Simulation summary

IrHg3K2O6 (C2/m, #12) by DFT-r2SCAN -> average partial charge on potassium by Bader partitioning 0.84 e, average partial charge on mercury by Bader partitioning 0.78 e, average partial charge on iridium by Bader partitioning 1.94 e, average partial charge on oxygen by Bader partitioning -0.99 e